splitting of Ru(PF2)(PF3)* into co-products Ru(PF3)* and PF2* on the (0001) face of ruthenium | rev-vdW-DF2 (remark: this method missed its lab check) | intrinsic activation energy of the surface step, from the adsorbed reactant 0.78 eV
F-transfer step from adsorbed CF2O to the Rh(211) surface, CF2O* → CFO* + F* | RPBE//rev-vdW-DF2 | intrinsic activation energy of the surface step, from the adsorbed reactant 0.16 eV | Ea,app (from the gas-phase reactant) 0.12 eV
MoF2* → MoF* + F* on Mo(110) precovered with 10.7 C/nm², 1.12 nm² cell | RPBE//rev-vdW-DF2 (remark: the surface itself rearranges; the layer rearranges into a higher form than its reference, and a lower one may exist; the layer has a lower arrangement that the search missed; may include a further rebuilding of the surface; the saddle is mainly another motion than the bond's breaking) | intrinsic activation energy of the surface step, from the adsorbed reactant 0.24 eV
the reaction cyclo[C(CH3)(O)CHCHCHCH]* → (MeCp)* + O* on Ir(211) | RPBE//rev-vdW-DF2 | intrinsic activation energy of the surface step, from the adsorbed reactant 1.33 eV